First-principles data

| crystal | symmetry | case | functional | remark | result |
|---|---|---|---|---|---|
| Ru2CoCuAl4 | P4mm | - | GGA-PBEsol | - | bulk modulus B 183 GPa |
| monoclinic Ag1 Au1 Pd1 | #5 | (100)-oriented surface, 4.6 Å film | BEEF-vdW | doubtful | work function Φ 5.26 eV |
| AgZn2GaS4 | I-42m | (100) surface, 11.0 Å film | r2SCAN+D4 | doubtful: it includes the strain energy of another functional's geometry | specific surface energy 0.90 J/m^2 |
| PtPdZn4 | C2/m | (100) surface, 8.1 Å film | GGA-PBEsol | - | electronic density of states near the Fermi level (within about 0.2 eV) 0.311 states/eV per atom |
| trigonal Al5 Ga1 P6 | #157 | neutral vacant phosphorus site (Va_P) (site 1 of 3), 36-atom cell, from the pure elements | GGA-PBEsol | doubtful | energy of formation 3.67 eV |
| tetragonal Ag1 Cu2 Mg3 | #123 | (110)-oriented surface, 6.6 Å film | GGA-PBEsol | doubtful | electronic density of states near the Fermi level (within about 0.2 eV) 0.479 states/eV per atom |
| tetragonal Co1 Cu2 Pt1 | #99 | (110)-oriented surface, 5.6 Å film | HISS | - | magnetic moment 0.65 μB/atom |
| Hg2Mg3STe2Se2 | Pm | - | r²SCAN | doubtful: the gap is so narrow that the bands may be inverted | CBM effective mass 0.08 mₑ |
| trigonal Pt1 Se6 Sn2 | #162 | - | optB88-vdW | - | lowest zone-centre optic mode frequency (negative when imaginary) 51.50 1/cm |
| orthorhombic ordered Rb₀.₅K₀.₅CO | #63 | - | SCAN | doubtful: it includes the strain energy of another functional's geometry | KCO–RbCO mixing energy (I4/mmm endmembers as reference) 7.035 meV/atom |
| tetragonal Al1 Pt3 | #127 | substitutional silicon impurity at the platinum site (Si_Pt) (site 3 of 3), 1 in 24 | GGA-PBEsol | - | energy of substitution -0.88 eV |
| tetragonal Al1 In1 Sr1 Te4 | #125 | (100)-oriented surface, 12.4 Å film | r²SCAN | - | specific surface energy 0.21 J/m^2 |
| rhombohedral Au3 Cu1 Mg4 | #166 | substitutional platinum impurity at the gold site (Pt_Au) (14-fold site), 1 in 12 | r2SCAN+SOC | - | electronic density of states near the Fermi level (within about 0.4 eV) 0.269 states/eV per atom |
| RuNiSi | P3m1 | - | HISS | - | electronic density of states near the Fermi level (within about 0.4 eV) 0.360 states/eV per atom |
| NiIn2 | Fddd | - | GGA-PBEsol | - | electronic density of states near the Fermi level (within about 0.4 eV) 0.447 states/eV per atom |
| cubic Co1 Mg1 | #227 | neutral interstitial nitrogen atom (Nᵢ), 24-atom cell | GGA-PBEsol | - | electronic density of states near the Fermi level (within about 0.4 eV) 0.989 states/eV per atom; spin polarization near E_F -48.35 %; maximum site-projected spin moment 1.472 μ_B |